Calculated properties

| Crystal | Space group | Method | Atomic volume [Å3/atom] |
|---|---|---|---|
| PbCm2Si2S8 | Cc | r²SCAN | 24 |
| Ni2Mn3Nb(PO4)6 | P1 | r2SCAN+U | 12 |
| Zr3TaFe4 | P4/mmm | r²SCAN | 16 |
| CsPbScTe3 | P21/m | r2SCAN+rVV10 | 38 |